{"compound": "Mo₂Ta₃Nb₄", "space_group": "P3̄m1", "system": "6 GPa", "method": "HSE06", "remark": "doubtful", "electronic DOS in a window of about ±0.2 eV centered on the Fermi energy [states/eV per atom]": 0.812}
{"compound": "GaFeCu₂Se₄", "space_group": "I4̄2m", "method": "v2-sregTM", "electronic DOS in a window of about ±0.2 eV centered on the Fermi energy [states/eV per atom]": 0.519, "spin polarization near the Fermi level [%]": 7.49, "maximum local spin moment [μ_B]": 3.150}
{"compound": "PtCoSi₄", "space_group": "P4/mmm", "method": "LDA", "electronic DOS in a window of about ±0.2 eV centered on the Fermi energy [states/eV per atom]": 0.203}
{"compound": "Fe4IrCoSi2", "space_group": "P-4m2", "method": "LDA", "electronic DOS in a window of about ±0.2 eV centered on the Fermi energy [states/eV per atom]": 0.576, "spin polarization near the Fermi level [%]": -14.07, "maximum local spin moment [μ_B]": 2.576}
{"compound": "Cu₅NiMn", "space_group": "Cm", "method": "r²SCAN", "remark": "not the ground state", "electronic DOS in a window of about ±0.2 eV centered on the Fermi energy [states/eV per atom]": 0.455, "spin polarization near the Fermi level [%]": -30.13, "maximum local spin moment [μ_B]": 3.900}
{"compound": "WCu₂MgN₄", "space_group": "I4̄2m", "method": "WC", "electronic DOS in a window of about ±0.2 eV centered on the Fermi energy [states/eV per atom]": 0.714}
{"compound": "Sr6IrO", "space_group": "P-31m", "system": "-0.8% uniaxial strain along [0001]", "method": "PBEsol", "electronic DOS in a window of about ±0.2 eV centered on the Fermi energy [states/eV per atom]": 0.653, "energy difference ΔE with respect to the unstrained lattice [meV/atom]": 0.428, "axial stress under uniaxial loading (tensile positive) [GPa]": -0.466}
{"compound": "MoNb₃C₄", "space_group": "I4/mmm", "method": "PBEsol", "electronic DOS in a window of about ±0.2 eV centered on the Fermi energy [states/eV per atom]": 0.419, "modulus of rigidity (Hill average) [GPa]": 206.9, "VRH Young's modulus [GPa]": 513.4, "C11 [GPa]": 709.4, "C12 [GPa]": 147.6, "C13 [GPa]": 132.9}
{"compound": "Sc2NbB6", "space_group": "P6/mmm", "method": "SCAN+rVV10", "electronic DOS in a window of about ±0.2 eV centered on the Fermi energy [states/eV per atom]": 0.175}
{"compound": "Al₃PtRu₂", "space_group": "P4/mmm", "method": "LDA", "electronic DOS in a window of about ±0.2 eV centered on the Fermi energy [states/eV per atom]": 0.479}
{"compound": "CrTaTi₄C₄", "space_group": "P3m1", "method": "HSE06", "electronic DOS in a window of about ±0.2 eV centered on the Fermi energy [states/eV per atom]": 0.291, "spin polarization near the Fermi level [%]": 8.43}
{"compound": "Pt₂U", "space_group": "Cmcm", "method": "optPBE-vdW", "electronic DOS in a window of about ±0.2 eV centered on the Fermi energy [states/eV per atom]": 2.304, "spin polarization near the Fermi level [%]": 67.70, "maximum local spin moment [μ_B]": 1.546}
{"compound": "TaTi3C2Si2", "space_group": "Pmm2", "system": "at 6 GPa", "method": "r²SCAN", "remark": "doubtful: the average over energy may be far from the value at the Fermi level itself, and can even change the other way", "electronic DOS in a window of about ±0.2 eV centered on the Fermi energy [states/eV per atom]": 0.489}
{"compound": "Co₂Pu", "space_group": "Fd3̄m", "method": "r²SCAN", "electronic DOS in a window of about ±0.2 eV centered on the Fermi energy [states/eV per atom]": 1.881, "spin polarization near the Fermi level [%]": 61.61, "maximum local spin moment [μ_B]": 4.512}
{"compound": "GaAgMgBa", "space_group": "R3m", "system": "+1.2% axial strain in the [0001] direction", "method": "HSE06", "electronic DOS in a window of about ±0.2 eV centered on the Fermi energy [states/eV per atom]": 0.502, "Fermi velocity averaged over the Fermi surface [10⁵ m/s]": 4.350}
{"compound": "Pt₂Mg", "space_group": "Fd3̄m", "system": "same cell size and shape as MgNi₂", "method": "r²SCAN", "electronic DOS in a window of about ±0.2 eV centered on the Fermi energy [states/eV per atom]": 0.527}
{"compound": "Sn₂Cr", "space_group": "P6₂22", "system": "ε_biax = -0.75% in the (0001) plane", "method": "HSE06", "electronic DOS in a window of about ±0.2 eV centered on the Fermi energy [states/eV per atom]": 0.413, "spin polarization near the Fermi level [%]": -14.11, "maximum local spin moment [μ_B]": 3.700}
{"compound": "Ga₂Pt₄ZrMg", "space_group": "Amm2", "system": "+3% (001) biaxial strain, out-of-plane dimension fixed", "method": "r²SCAN", "electronic DOS in a window of about ±0.2 eV centered on the Fermi energy [states/eV per atom]": 0.348, "average in-plane normal stress (+ tensile, − compressive) [GPa]": 9.623}
{"compound": "Ga₃NbHf₄", "space_group": "I4/mmm", "system": "same cell size and shape as Ti₄NbGa₃", "method": "PBEsol", "electronic DOS in a window of about ±0.2 eV centered on the Fermi energy [states/eV per atom]": 0.286}
{"compound": "AlMo₄GeC₂", "space_group": "P6̄m2", "method": "HSE06", "electronic DOS in a window of about ±0.2 eV centered on the Fermi energy [states/eV per atom]": 0.441}
{"compound": "Li8Sn", "space_group": "I4/mmm", "method": "r²SCAN", "electronic DOS in a window of about ±0.2 eV centered on the Fermi energy [states/eV per atom]": 0.335}
{"compound": "MnIn2SnO6", "space_group": "R3", "system": "-1.5% biaxial strain in the (10-10) plane", "method": "r2SCAN-L", "electronic DOS in a window of about ±0.2 eV centered on the Fermi energy [states/eV per atom]": 0.176, "spin polarization near the Fermi level [%]": 96.62, "maximum local spin moment [μ_B]": 4.488}
{"compound": "InDySe₂", "space_group": "R3̄m", "method": "optB88-vdW+U", "electronic DOS in a window of about ±0.2 eV centered on the Fermi energy [states/eV per atom]": 1.491, "Fermi velocity averaged over the Fermi surface [10⁵ m/s]": 1.380, "spin polarization near the Fermi level [%]": -75.93, "maximum local spin moment [μ_B]": 4.499}
{"compound": "IrSc₂Mg", "space_group": "P4/mmm", "system": "ε_biax = +1% in the (110) plane", "method": "r²SCAN", "electronic DOS in a window of about ±0.2 eV centered on the Fermi energy [states/eV per atom]": 0.527, "Fermi velocity averaged over the Fermi surface [10⁵ m/s]": 4.443, "energy difference ΔE with respect to the unstrained lattice [meV/atom]": 1.148, "average in-plane normal stress (+ tensile, − compressive) [GPa]": 1.013}